Simulation summary

compound & system & functional & remark & result \\
\hline
a-InGaZnO (In:Ga:Zn = 3:2:1) & O atom (of a hydroxyl; neighbours Ga at 2.04 Å (which has 5 O), Zn at 2.19 Å (5 O), In at 2.21 Å (7 O); H at 0.974 Å; 0.97 Å from the defect) at interstitial H (charge +1; as a hydroxyl; nearest metals Zn at 2.3 Å, Ga at 2.4 Å, In at 2.6 Å, Ga at 3.0 Å and In at 3.0 Å), 1 eV smearing, energy calibration from the experimental ZnO peak position & LAK with a full core hole on r²SCAN geometries & such values missed their lab check; a learned potential made the glass & E$_{onset}$ (O K-edge, σ = 0.25 Mb) 533.74 eV; O K-edge absorption centroid position in the 528–548 eV window 539.59 eV; energy position of peak 1 of 2 in the O K-edge X-ray absorption near-edge structure 536.2 eV; energy position of oxygen K-edge XANES peak 2 of 2 542.2 eV \\
a-InGaZnO (In:Ga:Zn = 2:2:1) & hydroxyl's O at interstitial H (charge +1) & LAK with a full core hole on r²SCAN geometries & such values missed their lab check; a learned potential made the glass; some sites include a lasting rearrangement of the glass & photon energy at which the O K-edge absorption cross-section rises to 0.25 Mb (mean of 33 sites, 1 eV broadening, calibrated on the experimental ZnO peak) 533.59 eV; photon energy at which the O K-edge absorption cross-section rises to 0.25 Mb (lowest of 33 sites, 1 eV broadening, calibrated on the experimental ZnO peak) 532.58 eV; highest O K-edge XAS onset energy among 33 sites (at a cross section of 0.25 Mb, broadened by 1 eV, aligned to the experimental ZnO peak) 534.56 eV; 1σ scatter of the O K-edge XAS onset over 33 sites 0.48 eV; O K-edge XAS onset energy averaged over the 3 sites coordinated by 2 Ga (at a cross section of 0.25 Mb, broadened by 1 eV, aligned to the experimental ZnO peak) 534.16 eV \\
amorphous ternary oxide containing gallium and zinc in a mole ratio of 1 to 2 & O atom (neighbours Zn at 1.97 Å (which has 4 O), Zn at 1.99 Å (4 O), Ga at 2.06 Å (5 O), Zn at 2.11 Å (5 O); 2.62 Å from the defect) at an O vacancy (charge +2; the missing O was bonded to 4 Zn; nearest metals Zn at 2.2 Å, Zn at 2.6 Å, Zn at 3.0 Å, Ga at 3.1 Å and Zn at 3.2 Å), 1 eV smearing, energy calibration from the experimental ZnO peak position & r²SCAN with a full core hole & such values missed their lab check; a learned potential made the glass & E$_{onset}$ (O K-edge, σ = 0.25 Mb) 532.06 eV; O K-edge absorption centroid position in the 528–548 eV window 538.45 eV; energy position of peak 1 of 3 in the O K-edge X-ray absorption near-edge structure 534.2 eV; energy position of oxygen K-edge XANES peak 2 of 3 538.5 eV; energy position of peak 3 of 3 in the O K-edge absorption spectrum 544.5 eV \\
amorphous Ga2O3 & O atom (neighbours Ga at 1.91 Å (which has 5 O), Ga at 1.92 Å (4 O), Ga at 1.96 Å (4 O); 2.16 Å from the defect) at an O vacancy (charge +2; the missing O was bonded to 3 Ga; nearest metals Ga at 1.9 Å, Ga at 2.4 Å, Ga at 2.7 Å, Ga at 3.0 Å and Ga at 3.2 Å), 1 eV broadening, energy scale calibrated to ZnO's measured peak & r²SCAN with half a core hole & such values missed their lab check; a learned potential made the glass & E$_{onset}$ (O K-edge, σ = 0.25 Mb) 532.84 eV; O K-edge absorption centroid position in the 528–548 eV window 538.88 eV; energy position of peak 1 of 4 in the O K-edge X-ray absorption near-edge structure 535.2 eV; energy position of oxygen K-edge XANES peak 2 of 4 537.5 eV; energy position of peak 3 of 4 in the O K-edge absorption spectrum 541.3 eV; E$_{peak}$ (O K-edge XAS, peak 4 of 4) 545.9 eV \\
low-density a-InGaZnO$_{4}$ (ρ = 4.75 g/cm³) & O atom (neighbours Ga at 1.92 Å (which has 4 O), Ga at 1.94 Å (5 O), Ga at 1.97 Å (4 O), In at 2.51 Å (5 O)), pristine structure from quench run 1, 1 eV line broadening, absolute energy scale set by the measured peak of ZnO & r²SCAN with a full core hole & such values missed their lab check; a learned potential made the glass & E$_{onset}$ (O K-edge, σ = 0.25 Mb) 532.83 eV; O K-edge absorption centroid position in the 528–548 eV window 538.59 eV; O K-edge NEXAFS peak energy (sole peak) 535.2 eV \\
a-InGaZnO (In:Ga:Zn = 3:1:1) & O atom (neighbours Zn at 2.06 Å (which has 4 O), In at 2.14 Å (6 O), In at 2.20 Å (5 O), In at 2.22 Å (5 O); 2.68 Å from the defect) at an O vacancy (charge +2; the missing O was bonded to 2 In and 2 Zn; nearest metals Zn at 2.2 Å, In at 2.5 Å, Zn at 2.6 Å, In at 2.7 Å and Zn at 3.6 Å), 1 eV smearing, energy calibration from the experimental ZnO peak position & r²SCAN with a full core hole & such values missed their lab check; a learned potential made the glass & E$_{onset}$ (O K-edge, σ = 0.25 Mb) 531.63 eV; O K-edge absorption centroid position in the 528–548 eV window 537.94 eV; energy position of peak 1 of 2 in the O K-edge X-ray absorption near-edge structure 533.7 eV; energy position of oxygen K-edge XANES peak 2 of 2 539.1 eV \\
amorphous In-Ga-Zn oxide (In:Ga:Zn = 1:2:1) & O atom (neighbours Ga at 1.83 Å (which has 4 O), Ga at 1.95 Å (6 O), Zn at 1.98 Å (5 O)), defect-free, quenched sample 8, 1 eV broadening, energy scale calibrated to ZnO's measured peak & r²SCAN with a full core hole & such values missed their lab check; a learned potential made the glass & E$_{onset}$ (O K-edge, σ = 0.25 Mb) 531.66 eV; O K-edge absorption centroid position in the 528–548 eV window 538.95 eV; energy position of peak 1 of 3 in the O K-edge X-ray absorption near-edge structure 535.0 eV; energy position of oxygen K-edge XANES peak 2 of 3 539.5 eV; energy position of peak 3 of 3 in the O K-edge absorption spectrum 547.4 eV \\
a-InGaZnO (In:Ga:Zn = 1:4:1) & O atom (neighbours Ga at 1.84 Å (which has 4 O), Ga at 1.87 Å (5 O), In at 2.19 Å (5 O)), pristine structure from quench run 4, 1 eV line broadening, absolute energy scale set by the measured peak of ZnO & r²SCAN with a full core hole & such values missed their lab check; a learned potential made the glass & E$_{onset}$ (O K-edge, σ = 0.25 Mb) 532.36 eV; O K-edge absorption centroid position in the 528–548 eV window 538.95 eV; energy position of peak 1 of 3 in the O K-edge X-ray absorption near-edge structure 533.8 eV; energy position of oxygen K-edge XANES peak 2 of 3 537.8 eV; energy position of peak 3 of 3 in the O K-edge absorption spectrum 546.1 eV \\
a-InGaZnO (In:Ga:Zn = 2:3:1) & O atom (neighbours Ga at 1.86 Å (which has 4 O), In at 2.04 Å (5 O), In at 2.31 Å (5 O); 1.98 Å from the defect) at an O vacancy (charge +2; the missing O was bonded to 1 In and 2 Ga; nearest metals Ga at 2.2 Å, In at 2.2 Å, Ga at 2.8 Å, Zn at 3.0 Å and In at 3.1 Å), 1 eV smearing, energy calibration from the experimental ZnO peak position & LAK with a full core hole on r²SCAN geometries & such values missed their lab check; a learned potential made the glass & E$_{onset}$ (O K-edge, σ = 0.25 Mb) 531.34 eV; O K-edge absorption centroid position in the 528–548 eV window 538.44 eV; energy position of peak 1 of 4 in the O K-edge X-ray absorption near-edge structure 532.6 eV; energy position of oxygen K-edge XANES peak 2 of 4 539.2 eV; energy position of peak 3 of 4 in the O K-edge absorption spectrum 541.2 eV; E$_{peak}$ (O K-edge XAS, peak 4 of 4) 544.8 eV \\
amorphous ternary oxide containing gallium and zinc in a mole ratio of 2 to 1 & hydroxyl's O at interstitial H (charge +1) & r²SCAN with half a core hole & such values missed their lab check; a learned potential made the glass; some sites include a lasting rearrangement of the glass & photon energy at which the O K-edge absorption cross-section rises to 0.25 Mb (mean of 32 sites, 1 eV broadening, calibrated on the experimental ZnO peak) 534.16 eV; photon energy at which the O K-edge absorption cross-section rises to 0.25 Mb (lowest of 32 sites, 1 eV broadening, calibrated on the experimental ZnO peak) 533.42 eV; highest O K-edge XAS onset energy among 32 sites (at a cross section of 0.25 Mb, broadened by 1 eV, aligned to the experimental ZnO peak) 534.89 eV; 1σ scatter of the O K-edge XAS onset over 32 sites 0.36 eV; O K-edge XAS onset energy averaged over the 12 sites coordinated by 2 Ga (at a cross section of 0.25 Mb, broadened by 1 eV, aligned to the experimental ZnO peak) 534.23 eV; O K-edge XANES onset at 0.25 Mb (mean of the 10 sites with 1 Ga and 1 Zn nearest neighbours, broadened by 1 eV, energy scale aligned to the measured ZnO peak) 534.01 eV \\
amorphous In-Ga-Zn oxide (In:Ga:Zn = 1:1:2) & O atom (neighbours Ga at 1.81 Å (which has 4 O), Zn at 1.96 Å (4 O), In at 2.02 Å (5 O)), defect-free, quenched sample 8, 1 eV broadening, energy scale calibrated to ZnO's measured peak & r²SCAN with a full core hole & such values missed their lab check; a learned potential made the glass & E$_{onset}$ (O K-edge, σ = 0.25 Mb) 531.93 eV; O K-edge absorption centroid position in the 528–548 eV window 538.57 eV; energy position of peak 1 of 2 in the O K-edge X-ray absorption near-edge structure 533.1 eV; energy position of oxygen K-edge XANES peak 2 of 2 536.0 eV \\
amorphous In-Ga oxide (In:Ga = 1:2) & O atom (neighbours Ga at 1.85 Å (which has 4 O), Ga at 1.90 Å (3 O), Ga at 1.93 Å (4 O); 2.2 Å from the defect) at an O vacancy (charge 0; the missing O was bonded to 4 Ga; nearest metals Ga at 1.8 Å, Ga at 2.1 Å, Ga at 2.3 Å, Ga at 2.3 Å and Ga at 3.2 Å), 1 eV broadening, energy scale calibrated to ZnO's measured peak & LAK with a full core hole on r²SCAN geometries & such values missed their lab check; a learned potential made the glass & E$_{onset}$ (O K-edge, σ = 0.25 Mb) 532.68 eV; O K-edge absorption centroid position in the 528–548 eV window 538.66 eV; energy position of peak 1 of 2 in the O K-edge X-ray absorption near-edge structure 534.6 eV; energy position of oxygen K-edge XANES peak 2 of 2 541.8 eV \\
amorphous ternary oxide containing gallium and zinc in a mole ratio of 1 to 1 & O atom (neighbours Ga at 1.83 Å (which has 4 O), Ga at 1.87 Å (4 O), Zn at 2.07 Å (4 O)), pristine structure from quench run 6, 1 eV line broadening, absolute energy scale set by the measured peak of ZnO & r²SCAN with a full core hole & such values missed their lab check; a learned potential made the glass & E$_{onset}$ (O K-edge, σ = 0.25 Mb) 532.72 eV; O K-edge absorption centroid position in the 528–548 eV window 538.39 eV; O K-edge NEXAFS peak energy (sole peak) 535.2 eV \\
amorphous In-Ga-Zn oxide (In:Ga:Zn = 1:3:6) & O atom (of a hydroxyl; neighbours Zn at 1.96 Å (which has 4 O), Zn at 2.00 Å (4 O), Zn at 2.21 Å (4 O); H at 0.979 Å; 0.98 Å from the defect) at interstitial H (charge +1; as a hydroxyl; nearest metals Zn at 2.4 Å, Zn at 2.4 Å, Zn at 2.6 Å, Ga at 2.8 Å and Zn at 2.8 Å), 1 eV broadening, energy scale calibrated to ZnO's measured peak & r²SCAN with a full core hole & such values missed their lab check; a learned potential made the glass; includes a lasting rearrangement of the glass & E$_{onset}$ (O K-edge, σ = 0.25 Mb) 534.10 eV; O K-edge absorption centroid position in the 528–548 eV window 539.35 eV; O K-edge NEXAFS peak energy (sole peak) 537.0 eV \\
a-InGaZnO (In:Ga:Zn = 10:1:1) & O atom (neighbours Ga at 1.89 Å (which has 4 O), In at 2.13 Å (5 O), In at 2.19 Å (6 O)), pristine structure from quench run 5, 1 eV line broadening, absolute energy scale set by the measured peak of ZnO & LAK with a full core hole on r²SCAN geometries & such values missed their lab check; a learned potential made the glass & E$_{onset}$ (O K-edge, σ = 0.25 Mb) 531.49 eV; O K-edge absorption centroid position in the 528–548 eV window 538.16 eV; energy position of peak 1 of 3 in the O K-edge X-ray absorption near-edge structure 533.5 eV; energy position of oxygen K-edge XANES peak 2 of 3 537.6 eV; energy position of peak 3 of 3 in the O K-edge absorption spectrum 545.2 eV \\
amorphous ternary oxide containing indium and gallium in a mole ratio of 2 to 1 & O atom (neighbours Ga at 1.82 Å (which has 4 O), In at 2.04 Å (5 O), In at 2.19 Å (6 O)), pristine structure from quench run 4, 1 eV line broadening, absolute energy scale set by the measured peak of ZnO & LAK with a full core hole on r²SCAN geometries & such values missed their lab check; a learned potential made the glass & E$_{onset}$ (O K-edge, σ = 0.25 Mb) 531.79 eV; O K-edge absorption centroid position in the 528–548 eV window 538.46 eV; energy position of peak 1 of 3 in the O K-edge X-ray absorption near-edge structure 533.6 eV; energy position of oxygen K-edge XANES peak 2 of 3 537.6 eV; energy position of peak 3 of 3 in the O K-edge absorption spectrum 539.6 eV \\
a-InGaZnO (In:Ga:Zn = 4:1:1) & O atom (neighbours Ga at 1.82 Å (which has 4 O), In at 2.08 Å (5 O), In at 2.11 Å (4 O); 2.57 Å from the defect) at an O vacancy (charge 0; the missing O was bonded to 2 In and 1 Ga; nearest metals In at 1.3 Å, In at 1.9 Å, Ga at 2.6 Å, Zn at 3.1 Å and In at 3.9 Å), 1 eV smearing, energy calibration from the experimental ZnO peak position & LAK with a full core hole on r²SCAN geometries & such values missed their lab check; a learned potential made the glass & E$_{onset}$ (O K-edge, σ = 0.25 Mb) 531.76 eV; O K-edge absorption centroid position in the 528–548 eV window 538.30 eV; energy position of peak 1 of 4 in the O K-edge X-ray absorption near-edge structure 532.7 eV; energy position of oxygen K-edge XANES peak 2 of 4 535.1 eV; energy position of peak 3 of 4 in the O K-edge absorption spectrum 536.8 eV; E$_{peak}$ (O K-edge XAS, peak 4 of 4) 538.6 eV \\
a-InGaZnO (In:Ga:Zn = 1:3:2) & O atom (neighbours Ga at 1.86 Å (which has 5 O), In at 2.03 Å (5 O), In at 2.20 Å (6 O)), pristine structure from quench run 5, 1 eV line broadening, absolute energy scale set by the measured peak of ZnO & LAK with a full core hole on r²SCAN geometries & such values missed their lab check; a learned potential made the glass & E$_{onset}$ (O K-edge, σ = 0.25 Mb) 531.58 eV; O K-edge absorption centroid position in the 528–548 eV window 538.79 eV; energy position of peak 1 of 3 in the O K-edge X-ray absorption near-edge structure 533.0 eV; energy position of oxygen K-edge XANES peak 2 of 3 538.5 eV; energy position of peak 3 of 3 in the O K-edge absorption spectrum 541.1 eV \\
amorphous ternary oxide containing indium and gallium in a mole ratio of 3 to 1 & O atom (of a hydroxyl; neighbours In at 2.16 Å (which has 5 O), In at 2.36 Å (7 O), In at 2.47 Å (6 O); H at 0.979 Å; 0.98 Å from the defect) at interstitial H (charge +1; as a hydroxyl; nearest metals In at 2.7 Å, In at 2.7 Å, In at 2.8 Å, In at 2.9 Å and In at 3.0 Å), 1 eV smearing, energy calibration from the experimental ZnO peak position & LAK with a full core hole on r²SCAN geometries & such values missed their lab check; a learned potential made the glass; includes a lasting rearrangement of the glass & E$_{onset}$ (O K-edge, σ = 0.25 Mb) 533.45 eV; O K-edge absorption centroid position in the 528–548 eV window 539.04 eV; energy position of peak 1 of 3 in the O K-edge X-ray absorption near-edge structure 535.4 eV; energy position of oxygen K-edge XANES peak 2 of 3 537.9 eV; energy position of peak 3 of 3 in the O K-edge absorption spectrum 546.6 eV \\
amorphous ternary oxide containing indium and zinc in a mole ratio of 1 to 3 & O atom (neighbours Zn at 1.93 Å (which has 4 O), Zn at 1.98 Å (4 O), Zn at 2.03 Å (4 O), In at 2.25 Å (5 O)), pristine structure from quench run 7, 1 eV line broadening, absolute energy scale set by the measured peak of ZnO & LAK with a full core hole on r²SCAN geometries & such values missed their lab check; a learned potential made the glass & E$_{onset}$ (O K-edge, σ = 0.25 Mb) 531.92 eV; O K-edge absorption centroid position in the 528–548 eV window 538.33 eV; energy position of peak 1 of 5 in the O K-edge X-ray absorption near-edge structure 534.4 eV; energy position of oxygen K-edge XANES peak 2 of 5 536.2 eV; energy position of peak 3 of 5 in the O K-edge absorption spectrum 539.2 eV; E$_{peak}$ (O K-edge XAS, peak 4 of 5) 544.5 eV \\
a-InGaZnO (In:Ga:Zn = 2:1:3) & mean spectrum of 8 random O atoms, pristine structure from quench run 5, 1 eV line broadening, absolute energy scale set by the measured peak of ZnO & LAK with a full core hole on r²SCAN geometries & such values missed their lab check; a learned potential made the glass & E$_{onset}$ (O K-edge, σ = 0.25 Mb) 532.04 eV; O K-edge absorption centroid position in the 528–548 eV window 538.50 eV; O K-edge NEXAFS peak energy (sole peak) 534.3 eV \\
In$_{2}$O$_{3}$ (amorphous) & O atom (neighbours In at 2.15 Å (which has 5 O), In at 2.16 Å (6 O), In at 2.18 Å (6 O), In at 2.42 Å (5 O); 2.75 Å from the defect) at an O vacancy (charge 0; the missing O was bonded to 4 In; nearest metals In at 1.8 Å, In at 1.9 Å, In at 2.2 Å, In at 2.9 Å and In at 3.5 Å), 1 eV smearing, energy calibration from the experimental ZnO peak position & LAK with a full core hole on r²SCAN geometries & such values missed their lab check; a learned potential made the glass; it may ionize in a larger cell & E$_{onset}$ (O K-edge, σ = 0.25 Mb) 531.35 eV; O K-edge absorption centroid position in the 528–548 eV window 538.18 eV; energy position of peak 1 of 4 in the O K-edge X-ray absorption near-edge structure 533.1 eV; energy position of oxygen K-edge XANES peak 2 of 4 535.4 eV; energy position of peak 3 of 4 in the O K-edge absorption spectrum 538.7 eV; E$_{peak}$ (O K-edge XAS, peak 4 of 4) 543.7 eV \\
amorphous In-Ga-Zn oxide (In:Ga:Zn = 2:1:1) & O atom (neighbours Ga at 1.88 Å (which has 5 O), Zn at 2.08 Å (4 O), Zn at 2.10 Å (5 O), In at 2.15 Å (5 O)), defect-free, quenched sample 7, 1 eV broadening, energy scale calibrated to ZnO's measured peak & r²SCAN with half a core hole & such values missed their lab check; a learned potential made the glass & E$_{onset}$ (O K-edge, σ = 0.25 Mb) 531.84 eV; O K-edge absorption centroid position in the 528–548 eV window 539.09 eV; energy position of peak 1 of 3 in the O K-edge X-ray absorption near-edge structure 534.7 eV; energy position of oxygen K-edge XANES peak 2 of 3 538.7 eV; energy position of peak 3 of 3 in the O K-edge absorption spectrum 542.8 eV \\
amorphous ternary oxide containing indium and gallium in a mole ratio of 1 to 5 & O atom (neighbours Ga at 1.87 Å (which has 4 O), Ga at 2.06 Å (5 O), In at 2.12 Å (6 O)), pristine structure from quench run 4, 1 eV line broadening, absolute energy scale set by the measured peak of ZnO & r²SCAN with a full core hole & such values missed their lab check; a learned potential made the glass & E$_{onset}$ (O K-edge, σ = 0.25 Mb) 531.85 eV; O K-edge absorption centroid position in the 528–548 eV window 538.54 eV; energy position of peak 1 of 3 in the O K-edge X-ray absorption near-edge structure 533.8 eV; energy position of oxygen K-edge XANES peak 2 of 3 537.9 eV; energy position of peak 3 of 3 in the O K-edge absorption spectrum 540.4 eV \\
amorphous Ga-Zn oxide (Ga:Zn = 1:5) & O atom (neighbours Zn at 1.95 Å (which has 4 O), Zn at 1.96 Å (4 O), Zn at 2.00 Å (4 O), Ga at 2.11 Å (5 O)), defect-free, quenched sample 3, 1 eV broadening, energy scale calibrated to ZnO's measured peak & r²SCAN with a full core hole & such values missed their lab check; a learned potential made the glass & E$_{onset}$ (O K-edge, σ = 0.25 Mb) 532.20 eV; O K-edge absorption centroid position in the 528–548 eV window 538.66 eV; energy position of peak 1 of 2 in the O K-edge X-ray absorption near-edge structure 534.3 eV; energy position of oxygen K-edge XANES peak 2 of 2 543.9 eV \\
amorphous ternary oxide containing indium and zinc in a mole ratio of 1 to 2 & O atom (neighbours Zn at 1.92 Å (which has 4 O), Zn at 1.93 Å (4 O), In at 2.08 Å (6 O)), pristine structure from quench run 4, 1 eV line broadening, absolute energy scale set by the measured peak of ZnO & r²SCAN with a full core hole & such values missed their lab check; a learned potential made the glass & E$_{onset}$ (O K-edge, σ = 0.25 Mb) 531.55 eV; O K-edge absorption centroid position in the 528–548 eV window 538.35 eV; energy position of peak 1 of 3 in the O K-edge X-ray absorption near-edge structure 534.1 eV; energy position of oxygen K-edge XANES peak 2 of 3 537.8 eV; energy position of peak 3 of 3 in the O K-edge absorption spectrum 541.4 eV \\
a-InGaZnO (In:Ga:Zn = 3:1:2) & O atom (neighbours Zn at 1.95 Å (which has 4 O), Ga at 1.96 Å (5 O), Zn at 1.97 Å (4 O), Zn at 2.07 Å (4 O)), pristine structure from quench run 7, 1 eV line broadening, absolute energy scale set by the measured peak of ZnO & r²SCAN with a full core hole & such values missed their lab check; a learned potential made the glass & E$_{onset}$ (O K-edge, σ = 0.25 Mb) 532.59 eV; O K-edge absorption centroid position in the 528–548 eV window 538.74 eV; energy position of peak 1 of 4 in the O K-edge X-ray absorption near-edge structure 534.5 eV; energy position of oxygen K-edge XANES peak 2 of 4 537.9 eV; energy position of peak 3 of 4 in the O K-edge absorption spectrum 542.6 eV; E$_{peak}$ (O K-edge XAS, peak 4 of 4) 546.8 eV \\
amorphous ternary oxide containing indium and zinc in a mole ratio of 2 to 1 & O atom (neighbours In at 2.14 Å (which has 5 O), In at 2.19 Å (5 O), In at 2.24 Å (6 O), In at 2.28 Å (6 O)), pristine structure from quench run 1, 1 eV line broadening, absolute energy scale set by the measured peak of ZnO & r²SCAN with half a core hole & such values missed their lab check; a learned potential made the glass & E$_{onset}$ (O K-edge, σ = 0.25 Mb) 531.49 eV; O K-edge absorption centroid position in the 528–548 eV window 538.17 eV; energy position of peak 1 of 3 in the O K-edge X-ray absorption near-edge structure 534.1 eV; energy position of oxygen K-edge XANES peak 2 of 3 536.8 eV; energy position of peak 3 of 3 in the O K-edge absorption spectrum 542.3 eV \\
a-InGaZnO (In:Ga:Zn = 1:1:4) & O atom (neighbours Ga at 1.87 Å (which has 4 O), Zn at 2.00 Å (4 O), Zn at 2.07 Å (4 O), Zn at 2.15 Å (4 O); 3.15 Å from the defect) at an O vacancy (charge +2; the missing O was bonded to 1 In, 1 Ga and 2 Zn; nearest metals Zn at 2.6 Å, In at 2.6 Å, Ga at 2.7 Å, Zn at 2.8 Å and Ga at 3.2 Å), 1 eV smearing, energy calibration from the experimental ZnO peak position & r²SCAN with half a core hole & such values missed their lab check; a learned potential made the glass & E$_{onset}$ (O K-edge, σ = 0.25 Mb) 532.26 eV; O K-edge absorption centroid position in the 528–548 eV window 538.61 eV; energy position of peak 1 of 4 in the O K-edge X-ray absorption near-edge structure 534.1 eV; energy position of oxygen K-edge XANES peak 2 of 4 536.7 eV; energy position of peak 3 of 4 in the O K-edge absorption spectrum 541.6 eV; E$_{peak}$ (O K-edge XAS, peak 4 of 4) 544.2 eV \\
amorphous ternary oxide containing indium and zinc in a mole ratio of 1 to 1 & O atom (neighbours Zn at 1.94 Å (which has 4 O), Zn at 1.98 Å (5 O), In at 2.11 Å (5 O), In at 2.21 Å (6 O)), pristine structure from quench run 6, 1 eV line broadening, absolute energy scale set by the measured peak of ZnO & r²SCAN with half a core hole & such values missed their lab check; a learned potential made the glass & E$_{onset}$ (O K-edge, σ = 0.25 Mb) 532.13 eV; O K-edge absorption centroid position in the 528–548 eV window 538.83 eV; energy position of peak 1 of 3 in the O K-edge X-ray absorption near-edge structure 534.4 eV; energy position of oxygen K-edge XANES peak 2 of 3 537.0 eV; energy position of peak 3 of 3 in the O K-edge absorption spectrum 544.5 eV \\
amorphous ternary oxide containing indium and zinc in a mole ratio of 5 to 1 & O atom (neighbours In at 2.14 Å (which has 5 O), In at 2.14 Å (6 O), In at 2.23 Å (6 O), In at 2.30 Å (6 O)), pristine structure from quench run 6, 1 eV line broadening, absolute energy scale set by the measured peak of ZnO & r²SCAN with a full core hole & such values missed their lab check; a learned potential made the glass & E$_{onset}$ (O K-edge, σ = 0.25 Mb) 531.76 eV; O K-edge absorption centroid position in the 528–548 eV window 538.05 eV; energy position of peak 1 of 2 in the O K-edge X-ray absorption near-edge structure 533.6 eV; energy position of oxygen K-edge XANES peak 2 of 2 539.3 eV \\
amorphous In-Ga oxide (In:Ga = 1:1) & O atom (neighbours In at 2.05 Å (which has 4 O), In at 2.19 Å (5 O), In at 2.22 Å (6 O)), defect-free, quenched sample 6, 1 eV broadening, energy scale calibrated to ZnO's measured peak & r²SCAN with half a core hole & such values missed their lab check; a learned potential made the glass & E$_{onset}$ (O K-edge, σ = 0.25 Mb) 530.88 eV; O K-edge absorption centroid position in the 528–548 eV window 538.16 eV; energy position of peak 1 of 4 in the O K-edge X-ray absorption near-edge structure 532.7 eV; energy position of oxygen K-edge XANES peak 2 of 4 534.0 eV; energy position of peak 3 of 4 in the O K-edge absorption spectrum 537.7 eV; E$_{peak}$ (O K-edge XAS, peak 4 of 4) 545.2 eV \\